First-principles data

freestanding anatase-phase (I41/amd) TiO2 nanosheet with (101) faces and 6 cation layers, 2×1, no adsorbates, 1 Zn_Ti + 1 V_O / 39 Å², dopants mid-film by r2SCAN+rVV10 (remark: not checked against measurements) -> mean change on doping in the bond vectors of cation layer 1 (counted from the surface, mean of both faces) 0.01 Å, mean change on doping in the bond vectors of cation layer 2 (counted from the surface, mean of both faces) 0.05 Å, mean change on doping in the bond vectors of cation layer 3 (counted from the surface, mean of both faces) 0.28 Å
a free-standing (001) film of 6 cation layers cut from monoclinic (P21/c) HfO2, 2×1 cell, bare, doped with 2 Y for Hf and 1 O vacancy per 53 Å² cell, dopants in the second cation layer by r2SCAN+rVV10 (remark: not checked against measurements; includes a move of the O vacancy to the surface) -> mean change on doping in the bond vectors of cation layer 1 (counted from the face near the dopants) 0.69 Å, mean change on doping in the bond vectors of cation layer 2 (counted from the face near the dopants) 0.26 Å, mean change on doping in the bond vectors of cation layer 3 (counted from the face near the dopants) 0.11 Å, mean change on doping in the bond vectors of cation layer 4 (counted from the face near the dopants) 0.05 Å, mean change on doping in the bond vectors of cation layer 5 (counted from the face near the dopants) 0.03 Å, mean change on doping in the bond vectors of cation layer 6 (counted from the face near the dopants) 0.02 Å
Pca2_1 ZrO2 (100) slab in vacuum (6 cation layers), polar axis c, 1×2 cell, bare, doped with 1 N for O and 1 F for O per 51 Å² cell, dopants in the middle layers by r2SCAN+rVV10 (remark: not checked against measurements; the doped film is only metastable) -> mean change on doping in the bond vectors of cation layer 1 (counted from the surface, mean of both faces) 0.01 Å, mean change on doping in the bond vectors of cation layer 2 (counted from the surface, mean of both faces) 0.04 Å, mean change on doping in the bond vectors of cation layer 3 (counted from the surface, mean of both faces) 0.09 Å
isolated slab of 6 cation layers cleaved from bulk rutile SnO2 (P42/mnm) along the (110) plane, 2×1 cell, bare, 2 Ga and 1 V_O per 43 Å² cell with Ga substituted for Sn, dopants in the outermost cation layer by r2SCAN+rVV10 (remark: not checked against measurements) -> mean change on doping in the bond vectors of cation layer 1 (counted from the face near the dopants) 0.52 Å, mean change on doping in the bond vectors of cation layer 2 (counted from the face near the dopants) 0.03 Å, mean change on doping in the bond vectors of cation layer 3 (counted from the face near the dopants) 0.01 Å, mean change on doping in the bond vectors of cation layer 4 (counted from the face near the dopants) 0.01 Å, mean change on doping in the bond vectors of cation layer 5 (counted from the face near the dopants) 0.00 Å, mean change on doping in the bond vectors of cation layer 6 (counted from the face near the dopants) 0.00 Å
a free-standing (100) film of 6 cation layers cut from polar orthorhombic (Pca21) ZrO2, polar axis c, 1×2 cell, bare, doped with 2 In for Zr and 1 O vacancy per 51 Å² cell, dopants in the outermost cation layer by r2SCAN+rVV10 (remark: not checked against measurements; the doped film is only metastable) -> mean change on doping in the bond vectors of cation layer 1 (counted from the face near the dopants) 0.51 Å, mean change on doping in the bond vectors of cation layer 2 (counted from the face near the dopants) 0.15 Å, mean change on doping in the bond vectors of cation layer 3 (counted from the face near the dopants) 0.04 Å, mean change on doping in the bond vectors of cation layer 4 (counted from the face near the dopants) 0.01 Å, mean change on doping in the bond vectors of cation layer 5 (counted from the face near the dopants) 0.01 Å, mean change on doping in the bond vectors of cation layer 6 (counted from the face near the dopants) 0.01 Å
Pca2_1 ZrO2 (100) slab in vacuum (6 cation layers), polar axis: c, supercell: 1×2 (51 Å²), surfaces: bare, defects per supercell: 2 Al_Zr + 1 V_O, dopant position: second cation layer by r2SCAN+rVV10 (remark: not checked against measurements; the doped film is only metastable) -> mean change on doping in the bond vectors of cation layer 1 (counted from the face near the dopants) 0.60 Å, mean change on doping in the bond vectors of cation layer 2 (counted from the face near the dopants) 0.67 Å, mean change on doping in the bond vectors of cation layer 3 (counted from the face near the dopants) 0.12 Å, mean change on doping in the bond vectors of cation layer 4 (counted from the face near the dopants) 0.04 Å, mean change on doping in the bond vectors of cation layer 5 (counted from the face near the dopants) 0.03 Å, mean change on doping in the bond vectors of cation layer 6 (counted from the face near the dopants) 0.02 Å
freestanding (001)-oriented monoclinic Hf0.5Zr0.5O2 (P21/c) thin film with a thickness of 6 cation layers, Hf and Zr on alternating planes, 2×1 lateral cell, bare faces, 2 La_Hf + 1 V_O in each 53 Å² cell, dopants in the outermost cation plane of the face that had the lower vacuum level prior to doping by r2SCAN+rVV10 (remark: not checked against measurements; includes a lasting rearrangement of the host) -> mean change on doping in the bond vectors of cation layer 1 (counted from the face with the higher vacuum level before doping) 0.01 Å, mean change on doping in the bond vectors of cation layer 2 (counted from the face with the higher vacuum level before doping) 0.02 Å, mean change on doping in the bond vectors of cation layer 3 (counted from the face with the higher vacuum level before doping) 0.04 Å, mean change on doping in the bond vectors of cation layer 4 (counted from the face with the higher vacuum level before doping) 0.08 Å, mean change on doping in the bond vectors of cation layer 5 (counted from the face with the higher vacuum level before doping) 0.20 Å, mean change on doping in the bond vectors of cation layer 6 (counted from the face with the higher vacuum level before doping) 0.85 Å
a free-standing (100) film of 7 cation layers cut from rock salt (Fm-3m) MgO, 3×3 cell, bare, doped with 1 Sr for Mg per 79 Å² cell, dopants in the second cation layer by r2SCAN+rVV10 (remark: not checked against measurements) -> mean change on doping in the bond vectors of cation layer 1 (counted from the face near the dopants) 0.08 Å, mean change on doping in the bond vectors of cation layer 2 (counted from the face near the dopants) 0.09 Å, mean change on doping in the bond vectors of cation layer 3 (counted from the face near the dopants) 0.04 Å, mean change on doping in the bond vectors of cation layer 4 (counted from the face near the dopants) 0.01 Å, mean change on doping in the bond vectors of cation layer 5 (counted from the face near the dopants) 0.00 Å, mean change on doping in the bond vectors of cation layer 6 (counted from the face near the dopants) 0.00 Å
substrate-free Hf0.5Zr0.5O2 film 6 cation layers thick, cut parallel to the (101) plane of the tetragonal P42/nmc crystal, indexed on a 3.6 × 3.6 × 5.2 Å cell, Hf and Zr in alternate planes, bare, 2 Nd for Hf and 1 O vacancy per 45 Å² cell, dopants in the outermost cation layer by r2SCAN+rVV10 (remark: not checked against measurements; the doped film is only metastable) -> mean change on doping in the bond vectors of cation layer 1 (counted from the face near the dopants) 0.43 Å, mean change on doping in the bond vectors of cation layer 2 (counted from the face near the dopants) 0.43 Å, mean change on doping in the bond vectors of cation layer 3 (counted from the face near the dopants) 0.10 Å, mean change on doping in the bond vectors of cation layer 4 (counted from the face near the dopants) 0.03 Å, mean change on doping in the bond vectors of cation layer 5 (counted from the face near the dopants) 0.01 Å, mean change on doping in the bond vectors of cation layer 6 (counted from the face near the dopants) 0.01 Å
Pca2_1 HfO2 (100) slab in vacuum (6 cation layers), polar axis c, 1×2 cell, bare, 1 Ta for Hf and 1 N for O per 51 Å² cell, dopants in the outermost cation layer by r2SCAN+rVV10 (remark: not checked against measurements) -> mean change on doping in the bond vectors of cation layer 1 (counted from the face near the dopants) 0.10 Å, mean change on doping in the bond vectors of cation layer 2 (counted from the face near the dopants) 0.07 Å, mean change on doping in the bond vectors of cation layer 3 (counted from the face near the dopants) 0.03 Å, mean change on doping in the bond vectors of cation layer 4 (counted from the face near the dopants) 0.01 Å, mean change on doping in the bond vectors of cation layer 5 (counted from the face near the dopants) 0.01 Å, mean change on doping in the bond vectors of cation layer 6 (counted from the face near the dopants) 0.00 Å
a free-standing (101) film of 6 cation layers cut from tetragonal (P42/nmc) HfO2, indexed on a 3.6 × 3.6 × 5.2 Å cell, with 2 H2O taken up on each face, doped with 1 Al for Hf and 1 interstitial H per 45 Å² cell, dopants in the second cation layer at the face with the lower vacuum level before doping by r2SCAN+rVV10 (remark: not checked against measurements; the doped film is only metastable; sensitive to the arrangement of H) -> mean change on doping in the bond vectors of cation layer 1 (counted from the face with the higher vacuum level before doping) 0.02 Å, mean change on doping in the bond vectors of cation layer 2 (counted from the face with the higher vacuum level before doping) 0.07 Å, mean change on doping in the bond vectors of cation layer 3 (counted from the face with the higher vacuum level before doping) 0.22 Å, mean change on doping in the bond vectors of cation layer 4 (counted from the face with the higher vacuum level before doping) 0.37 Å, mean change on doping in the bond vectors of cation layer 5 (counted from the face with the higher vacuum level before doping) 0.53 Å, mean change on doping in the bond vectors of cation layer 6 (counted from the face with the higher vacuum level before doping) 0.62 Å
a free-standing (001) film of 6 cation layers cut from polar orthorhombic (Pca21) ZrO2, polar axis c, 1×2 cell, with 2 × (OH⁻ added on the positive face and H⁺ added on the negative face), doped with 2 La for Zr and 1 O vacancy per 53 Å² cell, dopants in the middle layers by r2SCAN+rVV10 (remark: not checked against measurements; the doped film is only metastable) -> mean change on doping in the bond vectors of cation layer 1 (counted from the polarization's positive face) 0.04 Å, mean change on doping in the bond vectors of cation layer 2 (counted from the polarization's positive face) 0.06 Å, mean change on doping in the bond vectors of cation layer 3 (counted from the polarization's positive face) 0.21 Å, mean change on doping in the bond vectors of cation layer 4 (counted from the polarization's positive face) 0.45 Å, mean change on doping in the bond vectors of cation layer 5 (counted from the polarization's positive face) 0.55 Å, mean change on doping in the bond vectors of cation layer 6 (counted from the polarization's positive face) 0.50 Å
freestanding (001)-oriented monoclinic ZrO2 (P21/c) thin film with a thickness of 6 cation layers, unterminated 2×1 slab cell, 54 Å², 1 Si replacing Zr, dopants in the middle of the slab by r2SCAN+rVV10 (remark: not checked against measurements; the doped film is only metastable) -> mean change on doping in the bond vectors of cation layer 1 (counted from the surface, mean of both faces) 0.15 Å, mean change on doping in the bond vectors of cation layer 2 (counted from the surface, mean of both faces) 0.24 Å, mean change on doping in the bond vectors of cation layer 3 (counted from the surface, mean of both faces) 0.33 Å